Simulation summary

GGA-PBE run on PtPdTe₄ (#164), Te-site S (STe) (next to 3 Pt), on 1 of 16 sublattice sites (remark: doubtful: it includes the strain energy of another functional's geometry) finished: substitution energy = 0.33 eV
GGA-PBE run on LaCeO2Te (I4mm) finished: lattice constant a = 4.096 Å, lattice constant c = 13.09 Å, density = 6.636 g/cm³, mean distance to the nearest neighbour = 2.603 Å, shortest distance between two atoms = 2.359 Å